| Formula | Symmetry | System | Method | Remark | (PF/τ)_max (300 K) [×10¹⁰ W/(m K² s)] | (PF/τ)_max (600 K) [×10¹⁰ W/(m K² s)] | (PF/τ)_max (900 K) [×10¹⁰ W/(m K² s)] |
|---|---|---|---|---|---|---|---|
| rhombohedral AgBiTe2 | R-3m | positive charge carriers (holes) | r2SCAN + SOC | The undoped crystal's own electrons and holes change the coefficient by 10 μV/K or more up to 10²⁰ per cm³ at 300 K, up to 10²⁰ at 600 K and up to 10²¹ at 900 K, and the second set's often at heavier doping and lower temperature too. Those values hang on the overlap, and on giving electrons and holes the same relaxation time. r2SCAN can close a real gap. HSE06 gives these bands a gap of 0.15 eV | 51 | 110 | 160 |